DFT results

compound  case  method  remark  result
bare monoclinic HfO2(-111)  C atom (in C2H3O2; bonded to 3 H and C) of reacted acetic acid (split into C2H3O2 (on Hf) and H (on O)), coverage 0.76 per nm²  r²SCAN ΔSCF on r²SCAN+rVV10 geometries  its lab check passed, but had no case like this; other products may be lower  E_B(C 1s) (adsorbate-free surface E_vac = 0, calibrated to one experimental line) 290.52 eV
OH-terminated α-cristobalite SiO2(101) bearing 4.9 single Si–OH groups per square nanometer  C atom (in a molecule with no bond to the surface; bonded to 3 H and C; one of 8 alike) of intact adsorbed Hf(NEt2)4, coverage 0.61 × 10¹⁴ cm⁻²  r²SCAN ΔSCF on r²SCAN+rVV10 geometries  its lab check passed, but had no case like this; at best metastable, as a reacted form is lower  E_B(C 1s) (adsorbate-free surface E_vac = 0, calibrated to one experimental line) 290.22 eV
(0001) face of ruthenium with 25% of its hcp hollows filled by oxygen in a 2×2 superstructure  C atom (bonded to H, O and 2 C) of intact adsorbed AlMe2(OiPr), coverage 0.99 × 10¹⁴ cm⁻²  r²SCAN ΔSCF on r²SCAN+rVV10 geometries  its lab check passed, but had no case like this  binding energy E_b of the carbon 1s level with respect to the Fermi energy after calibration to one experimental line 285.48 eV